Relaxed structures from a DFT study of As on Al's site near the interface of Al2O3 on cation-terminated In0.5Ga0.5As(001)

They can include metastable forms and reference structures, such as a clean host or a free molecule. Learned potentials proposed many of the starting structures, and made any amorphous part.

A periodic cell (Al57As49Ga28H2In28O98, charge +2), relaxed in r2SCAN:
262
Lattice="11.849 0 0 0 11.7451 0 0.4268 0.5867 31.418" pbc="T T T"
In 6.535 5.67 0.032
In 0.51 0.1 0.122
Ga 9.082 3.138 0.098
O 7.881 10.589 0.175
Ga 2.7 3.311 0.257
In 11.418 6.633 0.293
In 6.136 0.065 0.494
Ga 2.939 9.158 0.875
Ga 8.988 9.281 0.899
As 4.408 4.75 1.506
As 7.665 1.816 1.662
As 10.269 4.71 1.652
As 1.722 1.679 1.848
As 1.564 7.462 1.827
As 7.553 7.471 1.771
As 10.578 10.781 1.905
As 4.439 10.623 2.028
In 0.069 3.229 3.113
In 5.946 3.277 3.073
Ga 9.048 0.378 3.227
Ga 3.122 6.078 3.181
Ga 8.91 6.066 3.248
In 6.023 8.966 3.301
In 0.118 9.112 3.326
Ga 3.035 0.348 3.413
As 1.717 4.633 4.625
As 7.672 10.544 4.617
As 4.497 1.803 4.715
As 10.341 1.847 4.708
As 7.549 4.624 4.69
As 4.354 7.584 4.723
As 10.327 7.568 4.669
As 1.716 10.546 4.799
In 6.075 0.247 6.118
In 11.918 0.317 6.149
Ga 3.069 3.219 6.142
In 0.13 6.127 6.103
Ga 8.993 9.076 6.114
Ga 8.953 3.227 6.173
In 6.004 6.134 6.15
Ga 3.062 9.078 6.218
As 7.63 1.722 7.631
As 1.705 1.758 7.611
As 4.421 4.666 7.623
As 10.357 4.686 7.598
As 1.69 7.595 7.63
As 7.608 7.633 7.588
As 10.34 10.549 7.594
As 4.46 10.557 7.619
Ga 3.078 0.283 9.048
Ga 8.986 6.162 9.019
Ga 8.998 0.256 9.074
In 6.019 3.191 9.073
In 11.942 3.21 9.075
Ga 3.071 6.135 9.06
In 6.028 9.08 9.09
In 11.931 9.083 9.056
As 1.703 4.698 10.524
As 7.631 4.697 10.501
As 4.443 7.571 10.546
As 10.339 7.596 10.516
As 1.693 10.566 10.5
As 4.434 1.724 10.555
As 10.363 1.72 10.552
As 7.634 10.54 10.554
Ga 8.988 3.234 11.947
Ga 3.03 9.056 11.905
In 6.072 0.289 12.018
In 11.981 0.268 12.02
Ga 3.064 3.23 11.951
In 6.065 6.127 12.028
In 11.951 6.153 11.977
Ga 8.987 9.046 11.975
As 1.704 1.826 13.448
As 10.399 4.639 13.444
As 1.621 7.698 13.448
As 4.428 10.463 13.36
As 10.352 10.492 13.434
As 7.634 1.844 13.476
As 4.429 4.657 13.469
As 7.716 7.542 13.527
Ga 3.128 0.285 14.702
Ga 9.054 0.32 14.787
Ga 2.937 6.119 14.764
In 6.079 9.081 14.839
In 5.941 3.184 15.029
In 11.905 3.195 15.007
Ga 9.161 6.09 14.986
In 11.813 9.023 15.034
As 4.326 7.615 16.209
As 7.581 10.709 16.197
As 1.602 10.789 16.152
As 4.496 1.445 16.367
As 7.88 4.393 16.396
As 1.69 4.744 16.375
As 10.444 1.53 16.461
As 10.475 7.422 16.68
O 5.022 6.378 17.33
Ga 2.875 9.2 17.38
Ga 3.048 3.018 17.506
Ga 8.868 9.108 17.451
In 0.532 0.574 18.012
Ga 8.994 2.751 17.965
In 7.094 6.184 17.973
O 1.483 8.2 18.135
In 6.284 12.029 18.101
In 0.747 6.255 18.345
O 7.46 8.14 18.324
O 4.342 3.796 18.544
O 1.746 2.191 18.668
Al 4.433 5.495 18.788
O 7.893 1.479 18.931
H 9.679 3.62 19.051
O 2.87 10.165 19.096
O 8.787 10.16 19.078
O 3.023 6.231 19.421
Al 1.395 9.13 19.607
O 5.787 10.167 19.635
O 4.695 0.712 19.655
O 5.916 5.91 19.74
Al 7.287 9.234 19.723
O 0.634 4.676 19.77
O 11.546 9.412 19.91
O 11.694 11.811 19.9
Al 1.187 3.056 20.107
Al 10.219 10.658 20.098
Al 4.172 10.764 20.163
As 4.612 2.292 20.525
O 11.8 7.035 20.472
Al 8.131 1.471 20.715
O 11.527 2.5 20.849
O 6.401 2.586 20.855
Al 3.004 6.846 21.014
O 2.312 8.43 20.952
O 9.627 0.47 21.098
Al 0.38 5.58 21.249
O 7.213 8.134 21.157
O 2.442 3.193 21.309
Al 6.141 6.667 21.316
Al 11.04 8.389 21.372
O 9.57 9.559 21.391
Al 11.508 0.821 21.59
O 8.754 3.052 21.551
O 3.304 10.674 21.818
O 4.498 6.868 21.94
O 7.352 12.014 21.853
Al 10.454 3.283 22.019
Al 7.173 3.667 22.095
O 2.005 5.785 22.083
O 4.455 1.221 22.176
O 10.957 4.944 22.291
O 6.891 5.397 22.342
O 1.312 0.93 22.384
O 9.917 7.419 22.484
Al 8.491 8.536 22.473
Al 2.205 9.302 22.497
O 0.385 9.047 22.572
Al 2.706 4.189 22.666
Al 6.069 0.994 22.785
Al 9.07 11.454 22.785
Al 2.938 12.156 22.814
O 10.937 11.41 22.972
O 11.066 2.285 23.311
O 6.673 2.607 23.397
O 4.165 4.691 23.521
Al 10.247 6.079 23.554
O 2.944 8.132 23.633
O 8.543 9.958 23.639
Al 3.793 6.551 23.745
Al 1.038 2.016 23.841
O 1.44 3.767 23.813
O 7.598 7.678 23.811
Al 11.854 10.231 23.851
O 8.912 1.094 23.969
Al 7.194 6.004 24.07
O 1.843 10.353 24.087
O 8.899 5.156 24.21
O 2.851 1.328 24.342
O 6.255 12.126 24.447
O 11.725 6.399 24.498
Al 7.437 1.678 24.696
O 5.295 6.739 24.67
Al 1.1 5.161 24.88
Al 10.345 1.67 24.971
Al 8.18 8.935 25.083
Al 2.438 8.981 25.111
Al 4.98 4.647 25.205
O 6.755 4.735 25.218
O 2.672 5.877 25.19
O 12.116 1.374 25.275
O 11.024 9.58 25.254
O 6.354 9.499 25.372
O 9.472 7.55 25.531
Al 8.524 4.143 25.723
Al 11.405 7.806 25.745
O 10.266 3.374 25.806
Al 3.705 1.456 25.915
O 4.601 3.035 25.944
Al 5.409 8.104 25.873
Al 6.099 11.15 25.947
O 7.872 2.516 26.101
O 1.266 8.312 26.21
O 3.756 8.701 26.22
O 9.751 0.509 26.332
O 1.026 4.351 26.438
O 4.582 11.785 26.538
O 8.588 9.701 26.676
Al 10.288 10.516 26.731
Al 0.759 1.032 26.901
O 4.525 5.365 26.891
O 2.41 1.497 27.145
Al 2.643 5.09 27.094
O 11.137 6.593 27.082
Al 9.372 6.661 27.062
O 6.577 7.434 27.053
O 12.112 11.159 27.101
Al 11.396 3.664 27.177
O 8.704 5.059 27.246
O 6.972 12.051 27.237
Al 8.476 1.296 27.456
Al 2.622 8.088 27.627
Al 4.882 3.664 27.731
O 11.548 2.052 27.907
O 1.919 6.457 27.994
Al 7.626 8.841 28.032
Al 5.602 6.336 28.143
O 3.143 3.807 28.249
O 10.812 9.447 28.216
O 4.94 2.083 28.44
O 4.175 7.542 28.434
O 6.031 9.707 28.372
Al 5.436 12.101 28.396
O 6.255 4.632 28.483
Al 12.105 6.207 28.481
O 8.854 7.477 28.465
O 8.735 2.702 28.563
Al 12.228 10.374 28.647
Al 7.996 4.255 28.747
O 1.987 9.513 28.699
Al 3.106 1.958 28.794
O 11.717 4.503 28.759
O 9.265 12.082 28.891
O 3.728 11.91 29.165
Al 10.655 1.342 29.311
Al 5.207 8.576 29.427
Al 9.977 8.479 29.477
O 8.419 9.52 29.507
O 6.229 7.147 29.729
O 11.438 7.212 29.691
Al 3.041 10.477 29.783
Al 8.099 11.171 29.843
O 11.803 11.722 29.761
O 1.712 2.121 29.919
O 6.528 12.006 29.86
Al 0.642 3.533 30.078
O 8.328 4.788 30.446
O 10.905 2.652 30.602
O 4.213 9.394 30.588
H 4.131 3.203 30.692
O 1.526 4.648 31.086
O 10.441 8.828 31.187
O 2.159 10.762 31.268

A periodic cell (Al57As49Ga28H2In28O98, charge +2), relaxed in r2SCAN:
262
Lattice="11.849 0 0 0 11.7451 0 0.4268 0.5867 31.418" pbc="T T T"
In 0.479 0.097 0.047
Ga 9.124 3.106 0.091
O 7.883 10.57 0.121
Ga 2.677 3.279 0.214
In 11.45 6.602 0.263
In 6.153 0.059 0.426
Ga 8.997 9.268 0.836
Ga 2.944 9.175 0.863
As 4.409 4.733 1.498
As 7.674 1.796 1.658
As 10.286 4.705 1.655
As 7.566 7.451 1.738
As 1.71 1.651 1.824
As 1.577 7.466 1.826
As 10.57 10.773 1.885
As 4.46 10.64 2.011
In 0.089 3.223 3.102
In 5.958 3.275 3.061
Ga 9.053 0.367 3.226
Ga 3.146 6.083 3.174
Ga 8.924 6.074 3.238
In 6.044 8.963 3.263
In 0.121 9.116 3.31
Ga 3.044 0.355 3.398
As 1.721 4.65 4.623
As 7.664 10.548 4.62
As 4.49 1.825 4.716
As 10.342 1.862 4.705
As 7.553 4.641 4.687
As 4.367 7.612 4.72
As 10.321 7.594 4.674
As 1.717 10.558 4.793
In 6.079 0.268 6.124
In 0.139 6.15 6.109
Ga 8.993 9.101 6.143
In 11.93 0.342 6.156
Ga 3.075 3.246 6.164
Ga 8.966 3.256 6.187
In 6.02 6.165 6.161
Ga 3.071 9.1 6.234
As 1.698 1.797 7.629
As 7.622 1.763 7.633
As 4.407 4.725 7.633
As 10.355 4.736 7.614
As 1.678 7.634 7.64
As 7.605 7.668 7.619
As 4.452 10.604 7.633
As 10.332 10.599 7.606
Ga 3.08 0.331 9.098
Ga 9.003 0.315 9.114
In 6.026 3.249 9.092
In 11.951 3.266 9.115
Ga 3.059 6.183 9.111
Ga 9.001 6.211 9.085
In 6.023 9.126 9.132
In 11.925 9.132 9.085
As 7.617 4.754 10.528
As 1.668 10.627 10.523
As 4.417 1.823 10.573
As 10.354 1.8 10.583
As 1.679 4.767 10.578
As 4.413 7.641 10.575
As 10.35 7.667 10.568
As 7.615 10.622 10.57
Ga 3.061 3.315 12.04
Ga 8.99 3.316 12.023
Ga 2.991 9.114 11.977
Ga 8.977 9.134 12.03
In 6.084 0.405 12.057
In 11.997 0.356 12.079
In 6.052 6.191 12.073
In 11.965 6.236 12.101
As 4.377 10.617 13.317
As 1.687 1.929 13.524
As 7.631 1.935 13.529
As 4.441 4.732 13.541
As 10.33 4.773 13.519
As 7.646 7.671 13.52
As 10.356 10.593 13.454
As 1.658 7.756 13.577
Ga 3.102 0.342 14.797
In 5.939 9.18 14.815
Ga 9.064 0.402 14.875
Ga 3.069 6.234 14.964
In 5.979 3.283 15.143
In 11.865 3.324 15.081
Ga 9.05 6.236 15.084
In 11.732 9.058 15.118
As 7.543 10.736 16.112
As 1.537 10.835 16.179
As 4.531 1.489 16.438
As 1.702 4.822 16.444
As 4.508 7.692 16.41
As 10.411 1.692 16.518
As 7.697 4.702 16.553
As 10.349 7.532 16.732
Ga 2.9 9.259 17.361
Ga 3.06 3.072 17.537
Ga 8.85 9.294 17.603
In 6.525 6.654 17.816
Ga 8.986 2.998 18.022
In 6.506 0.374 18.059
In 0.461 0.6 18.092
O 1.615 8.16 18.171
O 4.412 3.843 18.47
O 7.306 8.513 18.474
O 1.775 2.191 18.669
In 1.217 6.18 18.66
O 9.344 10.663 18.655
O 7.994 1.625 18.908
H 9.761 3.874 19.034
O 2.759 10.307 19.056
O 3.268 6.141 19.598
Al 1.371 9.19 19.577
Al 4.591 4.993 19.704
O 5.734 10.861 19.682
O 6.019 6.059 19.779
O 11.533 9.302 19.84
Al 6.476 9.179 19.877
O 0.954 4.625 20.014
O 11.916 11.713 20.025
O 4.768 8.661 20.061
Al 10.342 10.666 20.068
Al 1.293 2.948 20.188
Al 4.059 10.299 20.252
O 11.938 6.947 20.536
As 4.551 2.243 20.562
Al 8.206 1.383 20.714
Al 3.658 7.423 20.687
O 11.577 2.478 20.826
O 6.435 2.027 20.92
O 2.291 8.468 20.922
O 9.744 0.478 21.081
O 5.072 3.919 21.093
O 2.74 3.006 21.257
O 7.146 8.255 21.252
Al 11.041 8.316 21.305
O 9.587 9.544 21.294
Al 6.283 6.697 21.448
O 8.69 3.044 21.467
Al 0.626 5.59 21.454
Al 11.529 0.82 21.654
Al 6.922 3.603 21.884
O 3.299 10.575 21.892
O 7.518 11.818 21.885
Al 10.422 3.272 21.958
O 4.616 6.826 22.016
O 4.452 1.143 22.099
O 11.047 4.897 22.293
O 7.036 5.356 22.315
O 1.358 0.904 22.381
O 2.14 5.689 22.403
O 9.906 7.368 22.418
Al 8.524 8.553 22.43
Al 2.135 9.221 22.536
Al 6.167 0.968 22.585
O 0.335 8.997 22.556
Al 2.886 4.073 22.68
Al 9.098 11.401 22.785
Al 2.967 12.086 22.817
O 10.949 11.381 23.024
O 11.075 2.221 23.236
O 6.649 2.603 23.314
Al 10.301 6.036 23.496
O 4.246 4.61 23.609
O 2.928 8.088 23.646
Al 3.7 6.443 23.652
O 8.633 9.885 23.658
Al 1.073 1.938 23.843
O 1.536 3.631 23.763
O 7.609 7.611 23.775
O 8.897 1.076 23.947
Al 11.824 10.156 23.866
Al 7.362 5.9 24.015
O 1.794 10.282 24.11
O 9.007 5.098 24.219
O 2.896 1.256 24.333
O 6.238 12.113 24.336
O 11.759 6.362 24.468
Al 7.394 1.693 24.611
O 5.188 6.676 24.7
Al 1.152 5.085 24.771
Al 10.348 1.597 24.912
Al 2.442 8.927 25.127
Al 8.19 8.858 25.07
Al 5.04 4.727 25.224
O 6.832 4.75 25.235
O 2.675 5.801 25.244
O 12.115 1.314 25.25
O 6.356 9.452 25.341
O 11.026 9.498 25.277
O 9.464 7.484 25.525
Al 8.563 4.076 25.703
Al 11.425 7.733 25.733
O 10.264 3.275 25.775
Al 5.388 8.05 25.828
Al 6.102 11.136 25.831
Al 3.75 1.456 25.886
O 4.646 3.039 25.947
O 7.851 2.46 26.073
O 1.275 8.254 26.231
O 3.758 8.687 26.25
O 9.764 12.18 26.286
O 1.007 4.294 26.362
O 4.607 11.765 26.501
O 8.587 9.628 26.678
Al 10.282 10.448 26.724
Al 0.766 0.98 26.875
O 4.549 5.341 26.942
Al 2.635 5.05 27.03
Al 9.377 6.596 27.048
O 2.422 1.453 27.102
Al 11.407 3.611 27.116
O 11.139 6.546 27.072
O 6.552 7.42 27.063
O 12.111 11.112 27.1
O 8.767 4.967 27.249
O 6.971 11.979 27.179
Al 8.475 1.211 27.37
Al 2.619 8.04 27.632
Al 4.891 3.63 27.716
O 11.571 2.014 27.888
O 1.928 6.396 27.998
Al 7.616 8.777 28.018
Al 5.602 6.298 28.147
O 3.13 3.757 28.214
O 10.81 9.398 28.227
Al 5.433 12.043 28.325
O 4.943 2.04 28.427
O 6.056 9.684 28.431
O 6.3 4.572 28.485
Al 12.114 6.152 28.455
O 8.849 7.402 28.458
O 4.163 7.515 28.473
O 8.839 2.602 28.55
Al 3.111 1.912 28.738
Al 8.04 4.163 28.718
O 11.724 4.448 28.714
O 1.958 9.468 28.725
Al 12.204 10.353 28.654
O 9.241 11.978 28.815
O 3.725 11.858 29.12
Al 10.547 1.363 29.233
Al 5.206 8.543 29.442
Al 9.975 8.412 29.459
O 8.417 9.432 29.525
O 6.222 7.1 29.744
O 11.424 7.13 29.687
O 11.741 11.724 29.744
Al 3.034 10.441 29.763
Al 8.069 11.095 29.776
O 6.528 11.989 29.816
O 1.75 2.091 29.916
Al 0.649 3.488 30.016
O 8.355 4.708 30.434
O 10.908 2.623 30.588
O 4.209 9.375 30.604
H 4.174 3.232 30.689
O 1.497 4.604 31.071
O 10.47 8.79 31.174
O 2.161 10.769 31.259
In 6.99 6.191 31.413

A periodic cell (Al57As49Ga28H2In28O98, charge +1, net moment 1 μB), relaxed in r2SCAN:
262
Lattice="11.849 0 0 0 11.7451 0 0.4268 0.5867 31.418" pbc="T T T"
In 6.553 5.636 0.018
In 0.476 0.131 0.051
Ga 9.118 3.14 0.099
O 7.896 10.62 0.127
Ga 2.675 3.316 0.235
In 11.451 6.629 0.272
In 6.152 0.081 0.457
Ga 8.993 9.301 0.84
Ga 2.932 9.192 0.861
As 4.403 4.754 1.513
As 7.672 1.825 1.665
As 10.282 4.729 1.657
As 7.562 7.481 1.74
As 1.704 1.674 1.828
As 1.575 7.482 1.829
As 10.57 10.799 1.885
As 4.449 10.647 2.014
In 0.073 3.235 3.109
In 5.945 3.285 3.071
Ga 9.044 0.382 3.226
Ga 3.132 6.095 3.185
Ga 8.911 6.089 3.239
In 6.028 8.972 3.274
In 0.107 9.13 3.306
Ga 3.03 0.361 3.398
As 1.715 4.645 4.625
As 7.663 10.549 4.618
As 4.487 1.816 4.714
As 10.337 1.858 4.71
As 7.549 4.64 4.687
As 4.362 7.606 4.726
As 10.324 7.588 4.668
As 1.712 10.554 4.791
In 6.064 0.256 6.123
In 0.121 6.136 6.109
Ga 8.985 9.086 6.13
In 11.914 0.324 6.156
Ga 3.062 3.231 6.157
Ga 8.947 3.242 6.185
In 6.002 6.147 6.165
Ga 3.055 9.09 6.231
As 7.62 1.732 7.634
As 1.698 1.764 7.62
As 4.409 4.685 7.633
As 10.351 4.7 7.61
As 1.678 7.602 7.636
As 7.612 7.634 7.606
As 4.45 10.571 7.628
As 10.334 10.558 7.603
Ga 3.064 0.29 9.086
Ga 8.988 0.266 9.1
In 6.011 3.209 9.095
In 11.932 3.218 9.099
Ga 3.051 6.144 9.099
Ga 8.989 6.169 9.074
In 6.017 9.085 9.111
In 11.913 9.082 9.087
As 7.623 4.7 10.529
As 1.674 10.562 10.518
As 4.421 1.748 10.565
As 10.353 1.728 10.565
As 1.672 4.708 10.555
As 4.43 7.584 10.556
As 10.344 7.601 10.57
As 7.628 10.541 10.563
In 6.066 0.306 12.033
Ga 3.041 3.241 11.999
Ga 8.985 3.235 12.002
Ga 3.011 9.054 11.955
Ga 8.965 9.052 12.039
In 11.954 0.262 12.059
In 6.056 6.148 12.066
In 11.945 6.153 12.086
As 4.411 10.502 13.341
As 1.673 1.819 13.467
As 7.635 1.818 13.491
As 10.348 4.649 13.515
As 4.418 4.675 13.476
As 1.673 7.671 13.523
As 10.337 10.496 13.482
As 7.661 7.585 13.568
Ga 3.086 12.004 14.74
Ga 9.038 0.318 14.885
Ga 3.051 6.151 14.92
In 5.949 9.085 14.894
In 5.963 3.211 15.014
In 11.901 3.2 15.064
Ga 9.026 6.064 15.071
In 11.821 9.007 15.068
As 1.614 10.724 16.199
As 7.539 10.671 16.235
As 4.454 1.513 16.315
As 1.692 4.747 16.395
As 4.472 7.555 16.41
As 10.408 1.579 16.516
As 7.659 4.536 16.498
As 10.419 7.428 16.656
Ga 2.881 9.075 17.429
Ga 8.793 9.042 17.536
Ga 3.061 3.076 17.562
In 6.358 6.346 17.809
In 6.278 0.457 17.992
Ga 8.932 2.879 17.993
In 0.509 0.507 18.066
O 1.499 8.018 18.133
In 0.518 6.193 18.296
O 7.467 8.006 18.348
O 4.513 3.737 18.449
O 1.69 2.185 18.612
O 7.905 1.536 18.893
H 9.676 3.794 18.991
O 2.741 10.058 19.084
O 8.68 10.087 19.156
O 3.259 6.014 19.569
Al 1.309 8.955 19.601
O 4.885 11.997 19.638
O 0.607 4.669 19.723
Al 4.518 4.85 19.759
O 6.007 5.867 19.811
Al 7.2 9.064 19.76
O 11.456 9.329 19.812
O 5.53 9.496 19.821
O 11.659 11.75 19.947
Al 1.08 3.018 20.064
Al 10.164 10.626 20.124
Al 4.119 10.429 20.179
As 4.475 1.908 20.441
O 11.885 7.023 20.51
Al 8.046 1.454 20.726
O 11.383 2.485 20.743
O 6.255 2.2 20.816
O 2.315 8.364 20.939
Al 3.113 6.841 21.043
O 9.573 0.464 21.095
O 2.31 3.141 21.247
O 7.349 8.064 21.226
Al 0.504 5.533 21.257
O 4.734 4.061 21.355
Al 6.194 6.704 21.384
Al 11.032 8.364 21.365
O 8.529 3.077 21.47
O 9.625 9.568 21.464
Al 11.426 0.858 21.615
O 3.243 10.575 21.821
Al 10.272 3.299 21.9
Al 6.589 3.704 21.899
O 7.345 11.919 21.895
O 4.563 6.96 22.035
O 4.346 1.086 22.124
O 2.12 5.754 22.084
O 10.977 4.912 22.207
O 1.26 0.905 22.377
O 6.917 5.415 22.378
Al 3.042 4.14 22.473
O 9.961 7.405 22.509
Al 8.542 8.533 22.529
O 0.375 9.102 22.523
Al 2.181 9.241 22.478
Al 6.013 0.98 22.697
Al 8.999 11.471 22.801
Al 2.834 12.012 22.867
O 10.867 11.472 23.04
O 11.029 2.334 23.201
O 6.484 2.637 23.313
Al 10.337 6.017 23.489
Al 1.061 2.107 23.741
O 1.621 3.787 23.716
O 4.178 4.772 23.71
O 2.888 8.126 23.671
O 8.551 9.965 23.688
Al 3.81 6.579 23.823
Al 11.834 10.269 23.818
O 8.845 1.185 23.922
O 7.628 7.675 23.864
Al 7.333 5.969 24.035
O 1.841 10.398 24.06
O 8.998 5.171 24.235
O 2.882 1.3 24.322
O 6.217 12.183 24.413
O 11.781 6.377 24.464
Al 7.353 1.804 24.598
Al 1.206 5.139 24.793
O 5.271 6.802 24.785
Al 10.345 1.679 24.863
Al 8.184 8.938 25.118
Al 2.429 9.031 25.12
O 12.13 1.452 25.189
O 6.833 4.781 25.241
O 11.052 9.577 25.23
Al 5.059 4.716 25.26
O 2.663 5.962 25.304
O 6.367 9.54 25.413
O 9.497 7.587 25.577
Al 8.577 4.146 25.713
Al 11.424 7.791 25.712
O 10.271 3.355 25.774
Al 3.731 1.494 25.875
Al 5.407 8.159 25.925
Al 6.108 11.213 25.901
O 4.66 3.06 25.974
O 7.855 2.529 26.067
O 9.773 0.508 26.25
O 1.267 8.345 26.224
O 3.75 8.798 26.241
O 1.048 4.344 26.376
O 4.603 11.833 26.552
O 8.608 9.718 26.706
Al 10.306 10.52 26.692
Al 0.765 1.071 26.811
O 4.566 5.377 26.947
O 2.42 1.516 27.107
Al 11.425 3.681 27.109
Al 2.648 5.128 27.057
O 11.167 6.586 27.064
Al 9.404 6.663 27.07
O 6.601 7.48 27.104
O 12.121 11.197 27.055
O 6.976 12.063 27.229
O 8.765 5.043 27.258
Al 8.494 1.281 27.358
Al 2.62 8.115 27.611
Al 4.89 3.68 27.746
O 11.578 2.077 27.863
O 1.943 6.476 28.019
Al 7.656 8.843 28.047
O 3.133 3.824 28.233
Al 5.631 6.343 28.152
O 10.842 9.465 28.206
O 4.193 7.582 28.415
Al 5.433 12.132 28.366
O 4.939 2.112 28.483
O 8.851 2.669 28.536
O 6.31 4.622 28.493
Al 12.129 6.214 28.459
O 8.886 7.468 28.485
O 6.086 9.726 28.452
Al 12.231 10.434 28.61
Al 3.099 1.972 28.75
Al 8.052 4.221 28.724
O 11.74 4.509 28.717
O 1.975 9.544 28.699
O 9.26 12.05 28.807
O 3.725 11.922 29.149
Al 10.574 1.423 29.218
Al 5.214 8.585 29.44
Al 10.018 8.489 29.463
O 8.46 9.51 29.534
O 11.453 7.2 29.687
O 11.765 11.784 29.719
O 6.2 7.129 29.767
Al 3.038 10.494 29.768
Al 8.09 11.17 29.78
O 6.535 12.044 29.841
O 1.741 2.148 29.922
Al 0.651 3.548 30.029
O 8.354 4.751 30.442
O 10.911 2.675 30.581
O 4.198 9.404 30.592
H 4.16 3.266 30.701
O 1.5 4.658 31.087
O 10.484 8.833 31.186
O 2.154 10.797 31.26
